First-principles data

With r²SCAN ΔSCF, we obtain for a Zr atom (bonded to 6 O at 2.02 to 2.16 Å; 3.4 Å from the defect's centre; 3.0 Å into the orthorhombic Hf0.5Zr0.5O2 from the electrode's outer plane that the polarization points towards) at Cl on O's site (1.5 Å into the orthorhombic Hf0.5Zr0.5O2 from the electrode's outer plane that the polarization points towards) in a stack of orthorhombic-phase Hf$_{0.5}$Zr$_{0.5}$O$_{2}$ layer contacted on both sides by W(001), with oxygen added at 6.0 atoms nm⁻² (remark: atoms' shifts narrowly missed their lab check; one small model of the interface; the stack has a lower, rebuilt form; includes a wider rearrangement of the stack; a final state screened by an electron from the metal, up to 1 eV under the poorly screened one; the oxide's binding energies are probably too high) a Zr 3d XPS binding energy difference (solid vs. Fermi level minus gas-phase ZrF$_{4}$ vs. vacuum level) of -9.55 eV.
Calculations on a Zr atom (bonded to 5 O at 2.01 to 2.46 Å and 1 Pt at 2.67 Å; 2.5 Å into the amorphous ZrO2 from the electrode's outer plane) in a stack of amorphous ZrO2 between Pt(111) electrodes with PBEsol ΔSCF on r²SCAN geometries (remark: atoms' shifts narrowly missed their lab check; one small model of the interface; the oxide's binding energies are probably too high) yield a Zr 3d XPS binding energy difference (solid vs. Fermi level minus gas-phase ZrF$_{4}$ vs. vacuum level) of -9.76 eV.
Calculations on a Zr atom (bonded to 7 O at 2.05 to 2.29 Å; 3.6 Å into the amorphous ZrO2 from the electrode's outer plane) in a stack of amorphous ZrO2 between TiN(001) electrodes with 5.2 more O per nm² with LAK ΔSCF on r²SCAN geometries (remark: atoms' shifts narrowly missed their lab check; one small model of the interface; the oxide's binding energies are probably too high) yield a Zr 3d XPS binding energy difference (solid vs. Fermi level minus gas-phase ZrF$_{4}$ vs. vacuum level) of -9.21 eV.
Calculations on the mean line of the regular Zr atoms inside the orthorhombic Hf0.5Zr0.5O2 in a stack of Hf$_{0.5}$Zr$_{0.5}$O$_{2}$ (orthorhombic, (100) orientation) on SiO$_{2}$ (amorphous) with HSE06 ΔSCF (remark: one small model of the interface; the alloy is an ordered stand-in) yield a difference of the Zr 3d binding energy from that of gaseous ZrF4 (the solid's counted from the valence band maximum of orthorhombic Hf0.5Zr0.5O2, and the gas's from the vacuum level) of -11.93 eV.